With r²SCAN with HSE06 band edges, we obtain for N vacancy in BaZrN2 (space group P4/nmm) (site 2c at 0.25 0.25 0.68) (remark: further charges may be stable) a transition level ε(+2/+1) measured from the VBM of 1.18 eV, a transition level ε(+2/+1) measured down from the CBM of 0.89 eV and a transition level ε(+1/0) measured down from the CBM of 0.00 eV.
Calculations on the random-alloy phase of BxAl1−xN (x = 0.875) (space group P63/mmc) with r²SCAN+rVV10 (remark: The cell didn't keep the structure that is given, since its atoms moved up to 1.1 Å from their sites, so its values are those of a distorted form) yield a mean B–N bond distance in the given structure of 1.46 Å and a mean Al–N bond distance in the given structure of 1.78 Å.
With r²SCAN+rVV10, we obtain for a neutral Cd vacancy in MgCd2Se2S (space group Cmc21) (Cd-rich) a defect formation enthalpy ΔH_f of 4.11 eV.
Calculations on the (001) surface of CuNbO3F (space group P-1) (ending in O over O and Cu, from the bulk band edges) with r2SCAN yield an ionization energy of 6.66 eV.